* TiMoAl2 in I4/mmm: PBEsol (remark: doubtful: the cell is unstable against strain in DFT) single-crystal elastic constant C11 148.9 GPa, single-crystal elastic constant C12 207.6 GPa, single-crystal elastic constant C13 108.6 GPa, single-crystal elastic constant C33 240.2 GPa, single-crystal elastic constant C44 114.9 GPa
* Ni2AgIn in Fm-3m, cubic: PET-OMat-S (machine-learned potential) single-crystal elastic constant C11 121.9 GPa, single-crystal elastic constant C12 133.0 GPa, single-crystal elastic constant C44 80.34 GPa